Simulation summary

Compound; Case; Functional; Remark; ¹¹⁵In NMR quadrupolar coupling parameter C_Q [MHz]
InGaZnO4 in the amorphous state; "In atom (bonded to 5 O; 3.84 Å from the defect) at an O vacancy holding one H (charge -1; as H on metal; the missing O was bonded to 1 In and 2 Ga; nearest metals Ga at 1.5 Å, Zn at 1.6 Å, Zn at 2.3 Å, Ga at 2.5 Å and Ga at 3.0 Å)"; LAK on r2SCAN geometries; "such values missed their lab check, which had only other elements; a learned potential made the glass; metals trap two of the electrons, and in HSE06 such forms are almost never as stable as charge +1; the sign means little, as η is near 1"; -129